DFT results

| crystal | symmetry | method | remark | result |
|---|---|---|---|---|
| Tl(IO3)3 | R-3 | r2SCAN+rVV10 | - | electrons per atom (filled shells, O 2p) 4.9; band centre from the valence band top (filled shells, O 2p) -2.13 eV |
| EuRh3C | Pm-3m | r²SCAN | - | states at the Fermi level per eV per atom of its element (Eu 5d) 0.086; states at the Fermi level per eV per atom of its element (Eu 4f) 3.63; states at the Fermi level per eV per atom of its element (Rh 4d) 0.99; states at the Fermi level per eV per atom of its element (C 2p) 0.039 |
| KReCl6 | F-43m | r²SCAN | - | Curie temperature 227 K; mean field temperature 288 K; Curie Weiss temperature 288 K; magnon bandwidth 103 meV |
| LaCuSn2 | Cmcm | r²SCAN | - | volume 24 Å³/atom |
| BiGaO4 | Cmmm | r²SCAN | - | states at Fermi level with spin-orbit coupling 0.008 per eV per atom |
| Ca6TaO8 | Fm-3m | HSE06 | - | sizes of the largest moments within atomic spheres (Ta) 0.34 μB |
| BaMg2Ag2Sn2 | R-3m | r²SCAN | - | elastic constant (C11) 103 GPa; elastic constant (C12) 27.8 GPa; elastic constant (C13) 21.5 GPa; elastic constant (C33) 79.0 GPa; elastic constant (C44) 21.2 GPa; elastic constant (C14) 14.1 GPa |
| Mg2MnPuO6 | R3 | r2SCAN+U shifted to the HSE06 gap | - | calculated onset above band gap 0.08 eV; onset of direct absorption at 10 per μm 2.65 eV; direct absorption at 589 nm 0.00 per μm; efficiency of an ideal solar cell 0.5 μm thick by direct absorption 10.0 % |
| Sc6Al2CN | Fm-3m | r²SCAN | - | bulk modulus 111 GPa |
| HfTi2TaN4 | P2/m | r²SCAN | - | electrons per atom (filled shells, N 2p) 4.2; band centre from the Fermi level (filled shells, N 2p) -5.99 eV |
| VRh4Zn2Ge | P4/mmm | r²SCAN | - | electrons per atom (filled shells, Ge 4s) 1.4; band centre from the Fermi level (filled shells, Ge 4s) -10.25 eV; electrons per atom (filled shells, Ge 4p) 2.9; band centre from the Fermi level (filled shells, Ge 4p) -4.99 eV |
| Au5Ge | Cmmm | r²SCAN | elastically unstable | density 16.3 g/cm³ |